Simulation summary

We ran PBEsol on AlPb3 (space group Pm-3m) (remark: doubtful) and found that its density of states within about 0.4 eV of the Fermi level is 0.568 states/eV per atom, its shear modulus (Hill average) is 9.05 GPa, its Young's modulus (Hill average) is 25.53 GPa, its Poisson's ratio (Hill average) is 0.411, its longitudinal speed of sound in a polycrystal is 2.474 km/s and its transverse speed of sound in a polycrystal is 0.963 km/s. When BaPtSbGe2 (space group Fmm2) is calculated with HSE06, the density of states within about 0.4 eV of the Fermi level is 0.223 states/eV per atom. We ran PBEsol on NiSe (space group P42/mmc) and found that its density of states within about 0.4 eV of the Fermi level is 0.766 states/eV per atom and its highest zone-centre vibration of the computed cell is 316.2 cm⁻¹. When Ru is calculated with PBEsol, the density of states within about 0.4 eV of the Fermi level is 0.805 states/eV per atom, the shear modulus (Hill average) is 213.4 GPa, the Young's modulus (Hill average) is 532.4 GPa, the elastic constant C11 is 627.6 GPa, the elastic constant C12 is 206.6 GPa and the elastic constant C13 is 198.6 GPa. In experiments on it, the shear modulus is 172.6 GPa, the Young's modulus is 413.8 GPa (hcp), the C11 is 563 GPa (hcp, 300 K), the C12 is 187.8 GPa (hcp, single crystal, 298 K) and the C13 is 168.2 GPa (hcp, single crystal, 298 K). When Al3N2As (space group P3m1, No. 156) (same cell size and shape as Ga3N2As) is calculated with PBEsol, the density of states within about 0.4 eV of the Fermi level is 0.196 states/eV per atom. When the tantalum nickel silicide TaNi2Si2 (space group Fmmm, No. 69) is calculated with LAK, the density of states within about 0.4 eV of the Fermi level is 0.477 states/eV per atom. When the Ag-Mg compound AgMg5 (space group P-62m, No. 189) is calculated with HSE06, the density of states within about 0.4 eV of the Fermi level is 0.263 states/eV per atom and the highest zone-centre vibration of the computed cell is 276.8 cm⁻¹. We ran SOGGA on the yttrium chromium indium nitride Y6CrIn2N3 (space group C2/m, No. 12) and found that its density of states within about 0.4 eV of the Fermi level is 0.606 states/eV per atom, its spin polarisation near the Fermi level is 8.88 % and its largest spin moment on one atom is 3.762 μB. We ran PBEsol on IrGeTe4 (space group P-1, No. 2) and found that its density of states within about 0.4 eV of the Fermi level is 0.439 states/eV per atom and its highest zone-centre vibration of the computed cell is 186.2 cm⁻¹. We ran r²SCAN+SOC on the magnesium hafnium phosphide MgHfP2 (space group R-3m, No. 166) and found that its density of states within about 0.4 eV of the Fermi level is 0.132 states/eV per atom. We ran r²SCAN on the Ta-Nb-Co-Al compound TaNbCo6Al4 (space group I4/mmm, No. 139) (biaxial ε_∥ = -1.5%, (001) plane) and found that its density of states within about 0.4 eV of the Fermi level is 0.459 states/eV per atom, its energy relative to the unstrained cell is 6.781 meV/atom and its mean in-plane stress, positive in tension is -5.922 GPa. We ran rVV10 on Au3Ga3S3Te2Se (space group P31m, No. 157) and found that its density of states within about 0.4 eV of the Fermi level is 0.413 states/eV per atom, its shear modulus (Hill average) is 14.61 GPa, its Young's modulus (Hill average) is 38.35 GPa, its elastic constant C11 is 77.10 GPa, its elastic constant C12 is 30.02 GPa and its elastic constant C13 is 19.08 GPa. We ran r²SCAN+D3(BJ) on HfZrSn2Se4Te4 (space group C2/m, No. 12) and found that its density of states within about 0.4 eV of the Fermi level is 0.165 states/eV per atom, its highest zone-centre vibration of the computed cell is 244.6 cm⁻¹ and its energy of mixing from HfSnSe2Te2 and ZrSnSe2Te2 in the P-3m1 structure is 0.159 meV/atom. We ran OFR2 on HfAl2 (space group P6/mmm) and found that its density of states within about 0.4 eV of the Fermi level is 0.507 states/eV per atom. When the hafnium molybdenum vanadium carbide Hf2Mo3VC6 (space group P3m1, No. 156) is calculated with AM05, the density of states within about 0.4 eV of the Fermi level is 0.451 states/eV per atom. When MgZr4Zn (space group P4/mmm) is calculated with r²SCAN (remark: doubtful: it relaxed to a cell whose proportions differ from the given one's by over 8%), the density of states within about 0.4 eV of the Fermi level is 0.840 states/eV per atom. When Ti4GeSi7 (space group P4mm, No. 99) is calculated with rev-vdW-DF2, the density of states within about 0.4 eV of the Fermi level is 0.834 states/eV per atom. When the Li-Y-Al-In compound Li3Y6Al2In (space group Immm, No. 71) is calculated with rev-vdW-DF2, the density of states within about 0.4 eV of the Fermi level is 0.821 states/eV per atom. We ran LDA on Ba4LiZn3Ge4 (space group I-42m) and found that its density of states within about 0.4 eV of the Fermi level is 0.366 states/eV per atom. We ran HSEsol+SOC on the Ba-Cu-Au compound Ba8Cu3Au (space group C2/m, No. 12) and found that its density of states within about 0.4 eV of the Fermi level is 0.822 states/eV per atom. We ran LDA+SOC on Sn2STe3 (space group P-3m1, No. 164) (same cell size and shape as Mo2STe3) and found that its density of states within about 0.4 eV of the Fermi level is 0.599 states/eV per atom. When the manganese hafnium antimonide MnHfSb2 (space group P-3m1, No. 164) is calculated with LAK, the density of states within about 0.4 eV of the Fermi level is 0.362 states/eV per atom, the spin polarisation near the Fermi level is -0.18 % and the largest spin moment on one atom is 4.028 μB. When the hafnium zirconium molybdenum nitride Hf2Zr3MoN6 (space group P-62m, No. 189) is calculated with SCAN, the density of states within about 0.4 eV of the Fermi level is 0.352 states/eV per atom. We ran optB88-vdW on Ta3AlC2 MAX phase (uniaxial strain ∥ [0001]: +0.5%) and found that its density of states within about 0.4 eV of the Fermi level is 0.192 states/eV per atom. We ran PBEsol on the titanium telluride TiTe (space group Pnma, No. 62) (same cell size and shape as ZrTe) and found that its density of states within about 0.4 eV of the Fermi level is 0.865 states/eV per atom and its highest zone-centre vibration of the computed cell is 205.2 cm⁻¹. When Nb6As5P (space group P-62m, No. 189) (same cell size and shape as Mo6As5P) is calculated with PBEsol, the density of states within about 0.4 eV of the Fermi level is 0.298 states/eV per atom. We ran PBEsol on the Hf-Co-Ni-Ga compound HfCoNiGa (space group Imm2, No. 44) and found that its density of states within about 0.4 eV of the Fermi level is 0.797 states/eV per atom. When the calcium zinc telluride CaZn5Te6 (space group P-31m, No. 162) is calculated with r²SCAN, the density of states within about 0.4 eV of the Fermi level is 0.331 states/eV per atom. We ran HSE06 on B3AlN3As (space group Pm, No. 6) and found that its density of states within about 0.4 eV of the Fermi level is 0.113 states/eV per atom and its highest zone-centre vibration of the computed cell is 1167 cm⁻¹. We ran r²SCAN on Ba6NaCd2In3 (space group Immm) (+2% biaxial strain in the (010) plane, other dimensions held) and found that its density of states within about 0.4 eV of the Fermi level is 0.806 states/eV per atom, its energy relative to the unstrained cell is 4.756 meV/atom and its mean in-plane stress, positive in tension is 0.885 GPa. When LaLuCo2Si2 (space group Imma) (+1.2% uniaxial strain along [100]) is calculated with PBEsol, the density of states within about 0.4 eV of the Fermi level is 0.759 states/eV per atom, the energy relative to the unstrained cell is 0.876 meV/atom and the uniaxial stress, positive in tension is 1.078 GPa. We ran r²SCAN+rVV10 on NbMo3Se2Te6 (space group P3m1, No. 156) and found that its density of states within about 0.4 eV of the Fermi level is 0.215 states/eV per atom, its spin polarisation near the Fermi level is -14.44 % and its largest spin moment on one atom is 0.543 μB.